Simulation summary

Calculations on As on Si's site next to interstitial C in diamond cubic Si (Fd-3m) (net spin 1 μB at charge 0 and 0 μB at charge -1) with r²SCAN (remark: it has rearranged away from the named sites; from an extrapolated curve; such barriers missed their lab check, and real ones can be far lower) yield a classical hole trapping barrier from configuration-coordinate potential energy curves, defect charge -1 before capture of 0.96 eV.

With DD-r2SCAN, we obtain for Re substituting for Hf (ReHf) in monoclinic HfO<sub>2</sub> (net magnetization 2 μB (q = +1), 3 μB (q = 0)) (remark: a lower electronic state was found; the host also self-traps holes; from an extrapolated curve; such barriers missed their lab check, and real ones can be far lower) a classical hole trapping barrier from configuration-coordinate potential energy curves, defect charge 0 before capture of 0.79 eV.

Calculations on Cr substituting for Ga (CrGa) in wurtzite GaN (net magnetization 2 μB (q = +1), 3 μB (q = 0)) with HISS (remark: from an extrapolated curve; such barriers missed their lab check, and real ones can be far lower) yield a classical thermal barrier for electron capture from the 1D configuration-coordinate model, starting charge state +1 of 0.39 eV.

Calculations on interstitial Ir in β-Si3N4 (P63/m) (net spin 1 μB at charge +2 and 2 μB at charge +1) with r²SCAN (remark: the carrier changes its orbital on the way; from an extrapolated curve; such barriers missed their lab check, and real ones can be far lower) yield a classical hole trapping barrier from configuration-coordinate potential energy curves, defect charge +1 before capture of 0.00 eV.

Calculations on C substituting for O (CO) in beta-Ga<sub>2</sub>O<sub>3</sub> (C2/m, monoclinic) (on O bonded to 3 Ga at 1.91 Å on average, magnetization 1 μB per cell at charge +3 and 0 μB per cell at charge +2, not the lowest-energy form at charge +2) with HSE (remark: it has rearranged away from the named sites; one charge is never the lowest (negative U); from an extrapolated curve; such barriers missed their lab check, and real ones can be far lower) yield a classical thermal barrier for electron capture from the 1D configuration-coordinate model, starting charge state +3 of 0.00 eV.

Calculations on interstitial Cu in α-quartz SiO2 (P3221) (net spin 1 μB at charge 0 and 0 μB at charge -1, in a metastable form at charge 0) with HSE (remark: one charge is never the lowest (negative U); such barriers missed their lab check, and real ones can be far lower) yield a classical thermal barrier for electron capture from the 1D configuration-coordinate model, starting charge state 0 of 2.32 eV, a non-radiative electron-capture barrier by Marcus theory, starting from charge state 0 of 1.73 eV and an activation barrier for capture of a hole at charge -1, Marcus model of 1.53 eV.

With r²SCAN, we obtain for Cu substituting for Hf (CuHf) in HfZrO<sub>4</sub> (Pc, monoclinic) (overall spin moment 3 μB when the defect charge is +2, 4 μB when it is +1, metastable arrangement when it is +2) (remark: the same atoms are lower as another defect; may be a broken-symmetry spin state; one charge is never the lowest (negative U); the spin is unsure; one charge would lose its carrier to a band; the host also self-traps holes; from an extrapolated curve; such barriers missed their lab check, and real ones can be far lower) a classical hole trapping barrier from configuration-coordinate potential energy curves, defect charge +1 before capture of 0.24 eV and an activation barrier for capture of a hole at charge +1, Marcus model of 0.24 eV.

Calculations on Pd substituting for Si (PdSi) in 4H-SiC (hexagonal Si site, spin moment 0 μB in charge state +2 and 1 μB in charge state +1) with HISS (remark: such barriers missed their lab check, and real ones can be far lower) yield a classical hole trapping barrier from configuration-coordinate potential energy curves, defect charge +1 before capture of 0.02 eV and an activation barrier for capture of a hole at charge +1, Marcus model of 0.02 eV.

With HISS, we obtain for O at a substitutional site (OGe) in diamond-cubic Ge (Fd-3m, cubic) (net magnetization 0 μB (q = 0), 1 μB (q = -1)) (remark: it has rearranged away from the named sites; such barriers missed their lab check, and real ones can be far lower) a classical thermal barrier for electron capture from the 1D configuration-coordinate model, starting charge state 0 of 0.61 eV, a non-radiative electron-capture barrier by Marcus theory, starting from charge state 0 of 0.51 eV and an activation barrier for capture of a hole at charge -1, Marcus model of 0.20 eV.

With HISS, we obtain for Sb substituting for Ga (SbGa) in InGaZnO<sub>4</sub> (P2/m, monoclinic) (ordered-cation model, N↑ − N↓ equivalent to 1 μB at q = +1 and 0 μB at q = 0) (remark: one charge is never the lowest (negative U); such barriers missed their lab check, and real ones can be far lower) a classical thermal barrier for electron capture from the 1D configuration-coordinate model, starting charge state +1 of 0.02 eV, a non-radiative electron-capture barrier by Marcus theory, starting from charge state +1 of 0.03 eV, a classical hole trapping barrier from configuration-coordinate potential energy curves, defect charge 0 before capture of 0.57 eV and an activation barrier for capture of a hole at charge 0, Marcus model of 0.60 eV.

With HSE, we obtain for S substituting for O (SO) in bixbyite In<sub>2</sub>O<sub>3</sub> (Ia-3, cubic) (overall spin moment 0 μB when the defect charge is +4, 1 μB when it is +3, metastable arrangement when it is +4) (remark: the same atoms are lower as another defect; one charge is never the lowest (negative U); one vibration describes it poorly; from an extrapolated curve; such barriers missed their lab check, and real ones can be far lower) a classical thermal barrier for electron capture from the 1D configuration-coordinate model, starting charge state +4 of 0.16 eV and a non-radiative electron-capture barrier by Marcus theory, starting from charge state +4 of 0.02 eV.

Calculations on a vacancy of N in Si2N2O (Cmc21) (net spin 0 μB at charge -1 and 1 μB at charge -2) with HISS (remark: such barriers missed their lab check, and real ones can be far lower) yield a classical thermal barrier for electron capture from the 1D configuration-coordinate model, starting charge state -1 of 0.03 eV and a non-radiative electron-capture barrier by Marcus theory, starting from charge state -1 of 0.03 eV.